{"formula": "ferroelectric orthorhombic HfO2", "case": "Al-Ta pair (Al_Hf–Ta_Hf), charge -1, spin 1/2, about C1 symmetry, nucleus: Hf with 7 O at 2.02 to 2.28 Å, 3.42 Å from the atom with the most spin", "xc": "r²SCAN on HSE06 geometries", "remark": "the electron may be partly the host's own", "net spin on the atom (in its Voronoi cell) [electrons]": 0.009}
{"formula": "HfZrO4", "sg": "Pc", "case": "Al-N pair (Al_Zr–N_O), polar orthorhombic phase, Hf and Zr in alternate (001) planes, charge +1, spin 1/2, on the O site with 1 Hf and 2 Zr at a mean 2.11 Å, about C1 symmetry, nucleus: Hf with 6 O at 2.03 to 2.20 Å and 1 N at 2.34 Å, 2.34 Å from the atom with the most spin", "xc": "HSE", "net spin on the atom (in its Voronoi cell) [electrons]": -0.008, "net p spin on the atom (in its PAW sphere) [electrons]": -0.001, "net d spin on the atom (in its PAW sphere) [electrons]": -0.008}
{"formula": "monoclinic ZrO2", "sg": "P21/c", "case": "Ir on Zr's site, charge +2, spin 3/2, about C1 symmetry, nucleus: Zr with 7 O at 2.04 to 2.25 Å, 3.23 Å from the atom with the most spin", "xc": "r²SCAN on HSE06 geometries", "net spin on the atom (in its Voronoi cell) [electrons]": 0.001}
{"formula": "4H-SiC", "case": "Cd substituting for Si, 4H polytype, charge +1, spin 3/2, on the hexagonal site of Si, about C3v symmetry, nucleus: Cd with 4 C at 2.17 to 2.18 Å, part of the defect, 2.17 Å from the atom with the most spin", "xc": "HSE", "net spin on the atom (in its Voronoi cell) [electrons]": 0.227, "net s spin on the atom (in its PAW sphere) [electrons]": -0.035, "net p spin on the atom (in its PAW sphere) [electrons]": 0.220, "net d spin on the atom (in its PAW sphere) [electrons]": 0.087, "net f spin on the atom (in its PAW sphere) [electrons]": 0.009}
{"formula": "hexagonal La2O3", "case": "Ge substituting for La, charge 0, spin 1/2, about C3v symmetry, nucleus: La with 7 O at 2.38 to 2.76 Å, 5.22 Å from the atom with the most spin, mean of 3 alike", "xc": "HSE", "remark": "this charge is never the stable one", "net spin on the atom (in its Voronoi cell) [electrons]": 0.000}
{"formula": "Ge", "case": "vacancy-F pair (V_Ge–F_i), at the measured lattice, charge 0, spin 1/2, about Cs symmetry, nucleus: Ge with 4 Ge at 2.44 to 2.47 Å, 6.08 Å from the atom with the most spin, mean of 2 alike", "xc": "r²SCAN on HSE06 geometries", "remark": "sensitive to the k-mesh", "net spin on the atom (in its Voronoi cell) [electrons]": 0.017}
{"formula": "zinc-blende SiGe", "sg": "F-43m", "case": "Co on Si's site, an ordered alloy, charge 0, spin 1/2, about C3v symmetry, nucleus: Si with 4 Ge at 2.39 to 2.41 Å, 3.97 Å from the atom with the most spin, mean of 3 alike", "xc": "DD-PBE0 on HSE06 geometries", "remark": "may be spin-contaminated", "net spin on the atom (in its Voronoi cell) [electrons]": 0.017}
{"formula": "beta-Si3N4", "sg": "P63/m", "case": "Hg on Si's site, charge -1, spin 1/2, about Cs symmetry, nucleus: Si with 4 N at 1.66 to 1.75 Å, 4.17 Å from the atom with the most spin, mean of 2 alike", "xc": "PBEsol on HSE06 geometries", "net spin on the atom (in its Voronoi cell) [electrons]": 0.005}
{"formula": "Si", "case": "substitutional Au next to an interstitial vanadium atom, charge 0, spin 1, about C3v symmetry, nucleus: Si with 3 Si at 2.32 to 2.33 Å and 1 Au at 2.34 Å, 4.92 Å from the atom with the most spin", "xc": "r²SCAN on HSE06 geometries", "net spin on the atom (in its Voronoi cell) [electrons]": -0.104}